DFT results

Task: estimate the PBEsol result for AlO6Sr2V (P4/mmm).
Answer: enthalpy of formation -2.93 eV per atom

Q: What does PET-OMAD-S (machine-learned potential) give for CdHgTe2 (P3m1)?
A: The enthalpy of formation is -0.25 eV per atom.

Q: What does PBE+D3(BJ) give for In4P3As (Amm2)?
A: The enthalpy of formation is -0.19 eV per atom.

Q: What does r²SCAN give for GeO4Si (I4_1md) (remark: doubtful: it includes the strain energy of another functional's geometry)?
A: The enthalpy of formation is -2.36 eV per atom.

Q: What does PBEsol give for Li3Cu5 (P3m1)?
A: The enthalpy of formation is 0.05 eV per atom.

Task: estimate the r²SCAN+rVV10 result for As2Cl2LaV (Pm) (remark: doubtful: it includes the strain energy of another functional's geometry).
Answer: enthalpy of formation -1.07 eV per atom

Q: What does r²SCAN+D3(BJ) give for Sr2N (strontium subnitride) (R-3m) (remark: doubtful: it includes the strain energy of another functional's geometry)?
A: The enthalpy of formation is -0.75 eV per atom.

Q: What does PBEsol give for ClIn4La3 (I4/mcm)?
A: The enthalpy of formation is -0.92 eV per atom.